Computed values

| Formula | System | Functional | Remark | Result |
|---|---|---|---|---|
| aqueous speciation reaction [WO(OH)3(H2O)2] + Cl⁻ + H⁺ = [WOCl(OH)2(H2O)2] + H2O | - | ωB97M-V/C-PCM//B3LYP-D4 with no outer waters and a literature proton hydration energy | not checked against measurements, and ωB97M-V/SMD's mean absolute error on binding constants is 8.1 log units | decadic logarithm of Keq at 25 °C 5.4 |
| the aqueous equilibrium [CrO2(OH)2] + Cl⁻ + H⁺ ⇌ [CrO2Cl(OH)] + H2O | - | PBE0-D3(BJ)/SMD//B3LYP-D4 with no outer waters and a literature proton hydration energy | not checked against measurements, and ωB97M-V/SMD's mean absolute error on binding constants is 8.1 log units | decadic logarithm of Keq at 25 °C 4.8 |
| the aqueous equilibrium [Ti(OH)4(H2O)2] + C3H7NO2 ⇌ [Ti(C3H6NO2)(OH)3(H2O)] + 2 H2O | ligand, in any protonation state: β-alaninate | PBE0-D3(BJ)/SMD//B3LYP-D4 with no outer waters | not checked against measurements, and ωB97M-V/SMD's mean absolute error on binding constants is 8.1 log units | decadic logarithm of Keq at 25 °C 5.2 |
| [MoO3(OH)]⁻(aq) + Cl⁻(aq) + H⁺(aq) ⇌ [MoO3Cl]⁻(aq) + H2O | - | LC-ωPBE-D3(BJ)/SMD//B3LYP-D4 with no outer waters and a literature proton hydration energy | not checked against measurements, and ωB97M-V/SMD's mean absolute error on binding constants is 8.1 log units | decadic logarithm of Keq at 25 °C 7.9 |
| the aqueous equilibrium [MoO2(OH)2(H2O)] + Cl⁻ + H⁺ ⇌ [MoO2Cl(OH)(H2O)2] | - | ωB97M-V/C-PCM//B3LYP-D4 with no outer waters and a literature proton hydration energy | not checked against measurements, and ωB97M-V/SMD's mean absolute error on binding constants is 8.1 log units | decadic logarithm of Keq at 25 °C 0.2 |
| conversion of [Si(OH)4] to [Si(C6H4NO2)(OH)3] in water with uptake of C6H5NO2 and release of H2O | ligand, in any protonation state: picolinate | ωB97M-V/C-PCM//B3LYP-D4 with no outer waters | not checked against measurements, and ωB97M-V/SMD's mean absolute error on binding constants is 8.1 log units | decadic logarithm of Keq at 25 °C -2.1 |
| aqueous-phase addition reaction [MoO4]²⁻ + H3PO4 → [MoO2(PO4)(OH)(H2O)]²⁻ | ligand, in any protonation state: phosphate | ωB97M-V/C-PCM//B3LYP-D4 with no outer waters | not checked against measurements, and ωB97M-V/SMD's mean absolute error on binding constants is 8.1 log units | decadic logarithm of Keq at 25 °C 10.5 |
| aqueous ligand substitution [Si(C3H2O4)(OH)3]⁻ + C3H4O4 → [Si(C3H2O4)2(OH)(H2O)]⁻ + H2O | ligand, in any protonation state: malonate | ωB97M-V/C-PCM//B3LYP-D4 with no outer waters | not checked against measurements, and ωB97M-V/SMD's mean absolute error on binding constants is 8.1 log units | decadic logarithm of Keq at 25 °C -0.7 |
| [Sn(OH)6]²⁻(aq) + C3H4O4(aq) ⇌ [Sn(C3H2O4)(OH)4]²⁻(aq) + 2 H2O | ligand, in any protonation state: malonate | ωB97M-V/SMD//B3LYP-D4 with no outer waters | not checked against measurements, and ωB97M-V/SMD's mean absolute error on binding constants is 8.1 log units | decadic logarithm of Keq at 25 °C 16.8; standard molar Gibbs energy of reaction at 25 °C -96.0 kJ/mol |
| the aqueous equilibrium [Hf(OH)4(H2O)2] + CH3O3S⁻ + H⁺ ⇌ [Hf(CH3O3S)(OH)3(H2O)2] + H2O | ligand, in any protonation state: methanesulfonate | r²SCAN-D4/SMD//B3LYP-D4 with no outer waters and a literature proton hydration energy | not checked against measurements, and ωB97M-V/SMD's mean absolute error on binding constants is 8.1 log units | decadic logarithm of Keq at 25 °C 6.8 |
| the aqueous equilibrium [Ge(HO2)2(OH)4]²⁻ + H2O2 ⇌ [Ge(HO2)3(OH)3]²⁻ + H2O | ligand, in any protonation state: peroxide | ωB97M-V/C-PCM//B3LYP-D4 with no outer waters | not checked against measurements, and ωB97M-V/SMD's mean absolute error on binding constants is 8.1 log units | decadic logarithm of Keq at 25 °C 2.4 |
| complexation of aqueous Ti(C2H4NO2)(OH)3(H2O) by C2H5NO2 to form Ti(C2H4NO2)2(OH)2 plus 2 H2O | ligand, in any protonation state: glycinate | r²SCAN-D4/SMD//B3LYP-D4 with no outer waters | not checked against measurements, and ωB97M-V/SMD's mean absolute error on binding constants is 8.1 log units | decadic logarithm of Keq at 25 °C 2.6 |